Simulation summary

At the GGA-PBEsol level, PaYO₄ (I4₁/amd, tetragonal) shows a Debye temperature ΘD from the average sound velocity of 465.7 K.